1. the reaction CCHCHCCCO* → CCHCHCC* + CO* on Rh(211): rev-vdW-DF2 length of the breaking C-C bond at the TS 1.75 Å, abs(ν_imag) at the TS, rigid slab 385 cm^-1, net QTAIM charge on the adsorbate in the transition state -0.91 e, ZPE correction to Ea,fwd -0.05 eV
2. the reaction CCHCH(O)CHCCC* → CCHCH(O)CHCC* + C* on Ru(10-11): rev-vdW-DF2 length of the breaking C-C bond at the TS 1.91 Å, abs(ν_imag) at the TS, rigid slab 429 cm^-1, net QTAIM charge on the adsorbate in the transition state -2.23 e, ZPE correction to Ea,fwd -0.05 eV
3. cleavage of chain-like *C6 into *CCCC and *C2 on the (211) facet of Ir, chain-C6: a chain of bare carbon atoms: rev-vdW-DF2 length of the breaking C-C bond at the TS 1.93 Å, abs(ν_imag) at the TS, rigid slab 440 cm^-1, net QTAIM charge on the adsorbate in the transition state -1.23 e, ZPE correction to Ea,fwd -0.06 eV
4. C2H6* → 2 CH3* on Al-terminated RuAl(100): rev-vdW-DF2 length of the breaking C-C bond at the TS 2.35 Å, abs(ν_imag) at the TS, rigid slab 618 cm^-1, net QTAIM charge on the adsorbate in the transition state -0.50 e, ZPE correction to Ea,fwd -0.17 eV